First-principles data

Compound  Symmetry  Case  Theory  Theoretical smallest direct gap [eV]
Ag2CdZn3Ga2S8  P1  -1.5% uniaxial strain along [010]  HSEsol  2.530